[DFT-r2SCAN] Ta interstitial in a-Al2O3, q = 0, mean over supercells (remark: a learned potential made the glass): Bader charge of Ta (at the transition state of migration) = 0.68 e, net spin moment (at the transition state of migration) = 1 μB, distance from Ta to its nearest atom (at the transition state of migration) = 2.01 Å, strain energy of the glass (at the transition state of migration) = 8.94 eV
[binary-encounter-Bethe (BEB) theory on G0W0 levels//ωB97X-D3(BJ)] gaseous GaS, name: gallium monosulfide (remark: not checked against measurements): electron energy at the peak of the ionization cross section = 58 eV
[r2SCAN+rVV10] Pca2₁ Hf0.5Zr0.5O2 with 6.25% Gd on cation sites, compensated by vacancies on 1.56% of O sites, (001) layer under equibiaxial strain of +2%, one Hf15Zr15Gd2O63 special quasi-random cell, domain-wall-free switching with interchange of spacer and polar sublayers: mean travel of the anions relative to the cations = 0.484 Å, effective charge of an anion over its travel = -1.87 e
[DFT-r2SCAN] B4 zinc oxide, lithium–lithium defect pair (Li(Zn)–Li(Zn)), ground-state structure at each charge state q (remark: the pair may not be bound; not checked against measurements): relaxation volume (charge -2, Fermi level at the valence band top) = -7.2 Å³, relaxation volume (charge -2, Fermi level at the conduction band bottom) = -10.5 Å³, slope of the formation energy with tensile biaxial strain in the (001) plane (charge -2, Fermi level at the valence band top) = 75 meV/%, slope of the formation energy with tensile strain under uniaxial stress along [100] (charge -2, Fermi level at the valence band top, minimum over orientations) = 18 meV/%, slope of the formation energy with tensile strain under uniaxial stress along [100] (charge -2, Fermi level at the valence band top, maximum over orientations) = 20 meV/%
[DFT-r2SCAN] amorphous In-Ga oxide (In:Ga = 1:5), Ga atom (bonded to 4 O; 3.92 Å from the defect) at an O vacancy with one H 3.2 Å away (charge -1; as H on metal; the missing O was bonded to 3 Ga; the metals nearest to the vacant site are Ga at 1.6 Å, In at 1.8 Å, Ga at 2.1 Å, Ga at 3.1 Å and Ga at 3.4 Å) (remark: such values missed their lab check; a learned potential made the glass; metals trap two of the electrons, and in HSE06 such forms are almost never as stable as charge +1): quadrupole coupling C_Q of ⁷¹Ga = 9.4 MHz, field-gradient asymmetry η = 0.83
[ωB97M-V//ωB97X-D3(BJ)] the gas-phase abstraction Rh(EtCp)(CO)2 + O → Rh(cyclo[C(CH2CH2)CHCHCHCH])(CO)2 + OH (remark: this method missed its lab check on activation energies; the saddle lies below the separated products): activation enthalpy at 298 K (from separated reactants, triplet path) = -29.0 kJ/mol
[HSE06 on r2SCAN+rVV10 geometries] ZnO with 8.33% cation-site Ca doping in the layered-hexagonal (h-BN-type) phase, layers held planar, on a wurtzite-phase (0001) template at +2% epitaxial strain, single quasirandom Zn44Ca4O48 supercell (remark: not checked against measurements): highest filled level relative to the wurtzite film's (aligned at the anions) = 0.07 eV, lowest empty level relative to the wurtzite film's (aligned at the anions) = 0.37 eV
[LAK ΔSCF on r2SCAN geometries] monoclinic HfO2(010) between TiN(001) electrodes, Ti atom (bonded to 5 N at 2.05 to 2.12 Å; 2.3 Å from the defect's centre; in the electrode's outer plane) at an O vacancy (2.2 Å into the monoclinic HfO2(010) from the electrode's outer plane) in a stack (remark: atoms' shifts narrowly missed their lab check; one small model of the interface; the stack has a lower, rebuilt form): core-level Ti 2p3/2 binding energy (from the Fermi level, calibrated to one measured line) = 455.02 eV, core-level Ti 2p binding-energy shift (relative to the mean line inside the electrode without the defect) = 0.05 eV
[collision-limit rate theory on CCSD(T)//ωB97X-D3(BJ)] TiH3Br + BH3 → TiH4 + BH2Br (gas-phase ligand exchange) (remark: not checked against measurements; no saddle was found, and the real rate may be far lower; the pair may be trapped as a complex): log10 of an upper bound on the rate constant in cm³ molecule⁻¹ s⁻¹ (100 °C, high-pressure limit) = -28.0, log10 of an upper bound on the rate constant in cm³ molecule⁻¹ s⁻¹ (200 °C, high-pressure limit) = -24.1, log10 of an upper bound on the rate constant in cm³ molecule⁻¹ s⁻¹ (300 °C, high-pressure limit) = -21.5, log10 of an upper bound on the rate constant in cm³ molecule⁻¹ s⁻¹ (400 °C, high-pressure limit) = -19.7
[HSE06 ΔSCF on r2SCAN geometries] amorphous Ga-Zn oxide (Ga:Zn = 1:5), O atom (neighbours Ga at 1.88 Å (which has 4 O), Zn at 1.95 Å (4 O), Zn at 1.99 Å (4 O), Zn at 2.01 Å (5 O)), defect-free, quenched sample 3 (remark: not checked against measurements; a learned potential made the glass): core-level O 1s binding-energy shift (relative to its element's mean in the defect-free film) = 0.12 eV
[DFT-PBEsol] amorphous SiO2 with a surface OH density of 4.1 nm⁻², band of the antisymmetric Si-O stretch of O bonded to two Si (mixed with the O-C stretch of CH3 bonded to O; one mode per cell) at the reacting site after the step O-H* + SiPh(OMe)3 → O-SiPh(OMe)2* + MeOH, slab model with a cell area of 1.5 nm² (remark: one small patch, and a learned potential made the glass; the product may have lower forms): mean length of the stretching bonds = 1.652 Å
[r2SCAN on r2SCAN+rVV10 geometries] 8-cation-layer α-Al2O3(01-12) slab (corundum, R-3c) in vacuum, (hkl) relative to a 4.8 Å × 4.8 Å × 13.0 Å cell, 2 × 2 in-plane supercell, adsorbate-free, 2 Mg on Al sites with 1 V_O per 97 Å² cell, dopants in the first cation layer (remark: not checked against measurements): solution energy (taking up rock-salt MgO and giving off corundum) = 0.364 eV per Mg, change on doping in the vacuum-level step (face near the dopants minus far face) = -0.48 eV
[TASK] interstitial H near the interface of Al2O3 on Si(001), 0.0 Å into the amorphous Al2O3 from interface 2, the lower (001) face of Si against Al2O3, bonded to 1 Si at charge +1, bonded to 1 Si at charge -1 (remark: one site in one model; its rebonding leaves an atom further out short of a bond; the same calculation in HSE06 missed its lab check): effective correlation energy U (charge 0) = -1.77 eV
[r2SCAN+rVV10] vacancy-compensated Zn-doped Hf0.5Zr0.5O2 (monoclinic, P21/c) with 3.12% Zn on cation sites and 1.56% vacancies on O sites, coherent with the (111) plane of the polar phase at -2% biaxial strain, in its own most stable orientation, one SQS supercell (Zr16Hf15ZnO63) (remark: the monoclinic phase is strongly distorted): mean in-plane stress (positive if tensile) = -2.2 GPa
[RPBE//rev-vdW-DF2] loss of one H atom from adsorbed C2H4 to the Ir(100) surface, leaving CH2CH* and H*: activation barrier from the adsorbed reactant = 0.47 eV, energy of the transition state relative to the gas-phase reactant = -0.45 eV
[PBE0-D3(BJ)//ωB97X-D3(BJ)] gas-phase reaction W(CH3)6 + HCOOH → W(HCOO)(CH3)5 + CH4 (remark: the same calculation in ωB97M-V missed its lab check on activation energies): activation enthalpy at 298 K (from separated reactants, singlet path) = 13.8 kJ/mol
[RPBE//rev-vdW-DF2] reaction MoO2(acac)2* → MoO2(CH3C(O)CHC(CH2)O)(acac)* + H* on Mo(321) precovered with 7.8 H per nm², 1.67 nm² cell, acac: acetylacetonate (remark: the barrier may be far too high, as the path may not begin at the reactant's lowest pose; the clean surface was searched harder than the layer; further bonds break past the saddle): energy of the transition state less that on the clean surface, both relative to the gas = 1.65 eV
[r2SCAN+rVV10//rev-vdW-DF2] SiH2I on Si-terminated Mo3Si(110) with 7.4 Br atoms per nm² preadsorbed, periodic surface cell of 1.35 square nanometres (remark: the same calculation in rev-vdW-DF2 missed its lab check on clean surfaces; the layer rearranges into a higher form than its reference, and a lower one may exist): formation energy (against SiH4(g), HI(g) and H2(g)) = -0.48 eV
[BEEF-vdW on rev-vdW-DF2 geometries] clean Ni(111) single-crystal surface, ordered monolayer of the thiol C12H23F3S (R-SH → RS* + ½ H2, R = 12,12,12-trifluorododecyl), 3.21 × 10¹⁴ molecules/cm², 1 per cell (remark: this kind of calculation missed its lab check; such changes were mostly too negative): change in work function on coating = -0.86 eV
[DFT-r2SCAN] TaAl3 (tantalum trialuminide) [I4/mmm, tetragonal], D022, uniaxial [001] tension under a fixed hydrostatic pressure of 4 GPa, all other stress components relaxed, stress and strain taken as increments from the hydrostatic state (remark: not checked against measurements; approximate; only a few wavevectors were tested): true stress at the first instability (by a soft phonon) = 33.4 GPa, engineering tensile strain at the first instability = 16.4 %
[PBE0-D3(BJ)/SMD//B3LYP-D4] aqueous cleavage of the Al-O bond of Al(OH)2(H2O)-OSi(OH)3 (a cluster model of a silicate of Al) by two HF, 3 extra explicit H2O, [preassociated etchant] = 1 M, via initial coordination of the entering group to the metal (remark: this method missed its lab check; includes the metal's uptake of water; the metal may hold too few waters; forms with a further bridge, which can be much lower, were left out): Gibbs energy of the reactant complex relative to the separated reactants (25 °C) = -30.3 kJ/mol
[r2SCAN+rVV10] bare Ta(110), reaction CCTBA → CO* + C11H10Co2O5* (dissociative adsorption), 1.23 nm² cell (remark: not checked against measurements): adsorption energy before reaction (negative if bound) = -10.34 eV, reaction energy (from the separated reactants to the product) = -10.35 eV
[r2SCAN on HSE06 geometries] monoclinic zirconium dioxide, nitrogen–silicon defect pair (N(O)–Si(Zr)), charge +2, spin 1/2, on the O site with 3 Zr at a mean 2.09 Å, about C1 symmetry, nucleus: O with 3 Zr at 2.05 to 2.15 Å, 2.69 Å from the atom with the most spin: net spin on the atom (in its Voronoi cell) = 0.012 electrons
[ωB97M-V//ωB97X-D3(BJ)] gaseous HfCl2(NH3)⁻, in loosely held pieces, anion of: amminedichlorohafnium: ground-state spin multiplicity = 2